Calculated properties

At the r2SCAN level, Ag2Cr2TiSe6 (P-31m) shows a distance to the next valence band of its spin of 0.00 eV. At the r2SCAN level, Cr$_{3}$Rh$_{3}$Ir$_{2}$ (Immm, no. 71) shows a calculated band gap with spin-orbit coupling of 0.00 eV. According to r²SCAN+rVV10, La$_{8}$PtSe$_{4}$S$_{3}$ (R-3m, no. 166) has a permittivity at 633 nm (ε1) of -1.9 and a permittivity at 633 nm (ε2) of 3.9. According to r2SCAN, Mg7IrPt2 (P3m1) has an interband ε2 (3 eV) of 7.8 and an interband ε2 (5 eV) of 2.6.